Calculated properties

MgCu₂O₄ in R3̄m, no. 166 / r2SCAN+rVV10 / density 5.33 g cm⁻³ / E_hull (compound itself excluded from the hull) 175 meV per atom / cohesive energy of the solid 4.24 eV atom⁻¹
Co₇Ac₈TeO₂₄ in R3̄, no. 148 / r2SCAN+U / density 8.96 g cm⁻³ / E_hull (compound itself excluded from the hull) -21 meV per atom / D(E_F) 0.09 per eV per atom
KSrNb2O6 in P4/mmm / DFT (r2SCAN) / density 5.24 g cm⁻³ / E_hull (compound itself excluded from the hull) -36 meV per atom / cohesive energy of the solid 6.24 eV atom⁻¹ / D(E_F) 0.18 per eV per atom
Cr5F13 in C2/m / r2SCAN+U / density 3.65 g cm⁻³ / E_hull (compound itself excluded from the hull) 19 meV per atom
Au₂CsI₃ in Cmcm, no. 63 / r2SCAN+rVV10 / density 6.60 g cm⁻³ / E_hull (compound itself excluded from the hull) 148 meV per atom / cohesive energy of the solid 2.66 eV atom⁻¹
CuNaTe in F4̄3m, no. 216 / DFT (PBE) / density 5.30 g cm⁻³ / E_hull (compound itself excluded from the hull) 94 meV per atom / cohesive energy of the solid 2.75 eV atom⁻¹
In₅Cd₂Rh₄Li₉ in R3m, no. 160 / r2SCAN+rVV10 / density 6.47 g cm⁻³ / E_hull (compound itself excluded from the hull) 51 meV per atom / cohesive energy of the solid 3.02 eV atom⁻¹ / D(E_F) 0.33 per eV per atom
L10 CrPd in P4/mmm / DFT (r2SCAN) / density 9.03 g cm⁻³ / E_hull (compound itself excluded from the hull) -32 meV per atom / cohesive energy of the solid 3.94 eV atom⁻¹ / D(E_F) 1.00 per eV per atom
IrFe₃N in Pm3̄m, no. 221 / DFT (r2SCAN) / density 10.97 g cm⁻³ / E_hull (compound itself excluded from the hull) 97 meV per atom / cohesive energy of the solid 5.25 eV atom⁻¹ / D(E_F) 0.70 per eV per atom
Mn₂TiB₄ in Immm, no. 71 / DFT (r2SCAN) / density 5.61 g cm⁻³ / cohesive energy of the solid 5.84 eV atom⁻¹ / D(E_F) 0.265 per eV per atom
ScBe₂F₇ in C2/m, no. 12 / DFT (r2SCAN) / density 1.95 g cm⁻³ / cohesive energy of the solid 5.54 eV atom⁻¹
cubic antiperovskite SnBa₃N / r2SCAN+rVV10 / density 5.44 g cm⁻³ / E_hull (compound itself excluded from the hull) 66 meV per atom / cohesive energy of the solid 3.71 eV atom⁻¹ / D(E_F) 1.19 per eV per atom
V₂Cr₂N₅ in I4/mmm, no. 139 / DFT (r2SCAN) / density 5.47 g cm⁻³ / E_hull (compound itself excluded from the hull) 142 meV per atom / cohesive energy of the solid 5.32 eV atom⁻¹ / D(E_F) 0.48 per eV per atom
CuCsF₆ in Pnnm, no. 58 / DFT (r2SCAN) / density 3.80 g cm⁻³ / cohesive energy of the solid 2.89 eV atom⁻¹
NbNaSe₂ in P6₃/mmc, no. 194 / DFT (r2SCAN) / density 5.57 g cm⁻³ / cohesive energy of the solid 4.34 eV atom⁻¹
La₃K₃Te₂S₄ in R3̄m, no. 166 / r2SCAN+rVV10 / density 4.01 g cm⁻³ / E_hull (compound itself excluded from the hull) 34 meV per atom / cohesive energy of the solid 4.75 eV atom⁻¹
Ga₄Ir₂Mn in I4₁/a, no. 88 / DFT (r2SCAN) / density 10.30 g cm⁻³ / E_hull (compound itself excluded from the hull) 113 meV per atom / cohesive energy of the solid 4.46 eV atom⁻¹ / D(E_F) 0.25 per eV per atom
FeK₃IF₅ in P4/m, no. 83 / r2SCAN+U / density 2.99 g cm⁻³ / E_hull (compound itself excluded from the hull) 253 meV per atom
Lu3RhAg2Sn3 in P-62m / DFT (r2SCAN) / density 10.29 g cm⁻³ / cohesive energy of the solid 4.41 eV atom⁻¹ / D(E_F) 0.276 per eV per atom
P₄TeS₄ in P1̄, no. 2 / r2SCAN+D4 / density 2.62 g cm⁻³ / E_hull (compound itself excluded from the hull) 76 meV per atom
IrBiLaO₆ in P3, no. 143 / DFT (r2SCAN) / density 8.91 g cm⁻³ / cohesive energy of the solid 5.11 eV atom⁻¹
In₂Zn₃S₆ in P3m1, no. 156 / r2SCAN+rVV10 / density 4.38 g cm⁻³ / E_hull (compound itself excluded from the hull) 78 meV per atom / cohesive energy of the solid 3.43 eV atom⁻¹ [experimental value: In2Zn3S6 (hexagonal): density 4.23 g/cm³]
FeLaO₄ in I4₁/amd, no. 141 / DFT (r2SCAN) / density 4.78 g cm⁻³ / cohesive energy of the solid 5.61 eV atom⁻¹
FeKO₂ in Pna2₁, no. 33 / PBE+U / density 3.15 g cm⁻³
tetragonal VLaO₄ in I4₁/amd, no. 141 / r2SCAN+D3 / density 4.66 g cm⁻³
BiTlK₂Cl₆ in P2₁, no. 4 / r2SCAN+rVV10 / density 3.81 g cm⁻³ / E_hull (compound itself excluded from the hull) 29 meV per atom / cohesive energy of the solid 3.14 eV atom⁻¹
Mn₂Li₂O₅ in C2/m, no. 12 / r2SCAN+U / density 4.01 g cm⁻³ / E_hull (compound itself excluded from the hull) 20 meV per atom
Ni₂BaTeO₈ in P1, no. 1 / r2SCAN+U / density 4.94 g cm⁻³ / E_hull (compound itself excluded from the hull) 182 meV per atom
CrF₃ in R3̄c, no. 167 / DFT (PBE) / density 3.60 g cm⁻³ / cohesive energy of the solid 4.55 eV atom⁻¹ [experimental value: density 3.8 g/cm³ (288 to 298 K), cohesive energy 4.35 eV per atom (heats of formation)]
Na3LaSb2 in P21/m / r2SCAN+rVV10 / density 4.17 g cm⁻³ / cohesive energy of the solid 3.04 eV atom⁻¹
TcVBr₆ in P3̄1m, no. 162 / r2SCAN+U+rVV10 / density 4.46 g cm⁻³
CeB2C2 in Pbam / DFT (r2SCAN) / density 5.56 g cm⁻³ / E_hull (compound itself excluded from the hull) 94 meV per atom / cohesive energy of the solid 6.74 eV atom⁻¹ / D(E_F) 0.45 per eV per atom